First-principles data

Cs2H2SSe [P1] by r²SCAN -> volume per atom 32.8 Å^3/atom
Si2CGe [P3m1], +2.4% (0001) biaxial strain, out-of-plane dimension fixed by GFN1-xTB (tight binding) -> D(E) averaged from about 0.2 eV below to about 0.2 eV above E_F 0.060 states/eV per atom, strain energy per atom 13.87 meV/atom, mean biaxial stress (tension positive) 5.299 GPa